[HSE06 hybrid DFT] O vacancy with added H near the interface of monoclinic HfO2(001) on amorphous SiO2, 0.7 Å into the monoclinic HfO2 from interface 1 (remark: one site in one model; the passivant doesn't stay bonded at the defect; includes a wider rearrangement of the stack; its depth differs with its charge; this method missed its lab check): transition level above valence band of monoclinic HfO2 (+3/+1) = 3.25 eV